Simulation summary

Crystal, Symmetry, System, measured, Method, Formation energy from the elements [eV atom⁻¹]
ordered Hf0.8Zr0.2C, I4/m, -, -, DFT-r2SCAN, -1.07
MgCoZr(PO4)3, R3c, -, -, r2SCAN+U, -2.63
VFe3Si2, P-3m1, -, -, DFT-r2SCAN, -0.32
ScAgSn2, P4/mmm, -, -, DFT-r2SCAN, -0.32
ordered Hg0.2Cd0.8Te, R3m, -, -, r2SCANh, -0.54
NbCoSn, F-43m, -, -, DFT-r2SCAN, -0.30
TaRu2, Pnma, -, -, DFT-r2SCAN, -0.32
Mg2In2Se4S, P-3m1, -, -, HSEsol, -1.01
SrNb2O4, Pbcm, -, -, r2SCAN+rVV10, -2.94
La4GeTe3, I4/mmm, -, -, DFT-r2SCAN, -1.69
ScTaN2, R-3m, -, -, DFT-r2SCAN, -1.72
SrNiO3, P63mc, -, -, DFT-r2SCAN, -1.94
CuSbS3, R-3, -, -, HSE06+D3, -0.22
NaInTe2, Ibam, no spin, -, r2SCAN+rVV10, -0.73
HP-Bi2O3, P31c, -, "Bi2O3 (monoclinic, P21/c): formation enthalpy = -574 kJ/mol (298 K)", r2SCAN+rVV10, -1.32
Y6Tl2N, Fm-3m, -, -, DFT-r2SCAN, -0.68
Na4Si23, Pm-3n, -, -, DFT-r2SCAN, 0.01
CaIn2O4, Fd-3m, -, -, DFT-HSE06, -2.04
Sr2Rh2Al, C2/c, -, -, DFT-r2SCAN, -0.54
Sr2Bi2O2Se3, C2/m, -, -, r2SCAN+rVV10, -1.72
rhombohedral LaAlO3, R-3c, -, formation enthalpy = -3588 kJ/mol for La2Al2O6 (298 K), DFT-HSE06, -3.44
Y3As2Te, P-3m1, -, -, r2SCAN+rVV10, -1.81
ScCu2Al, Fm-3m, -, -, DFT-r2SCAN, -0.43
Ge3TeSe2, P3m1, -, -, HSE06+D3, -0.17